DFT results

r2SCAN+rVV10 gives neutral Mo on the Te site (site 4 of 7) in TiMo3STe7 (space group Pm, #6) (24-atom supercell, elemental reference states) an E_f of 4.23 eV.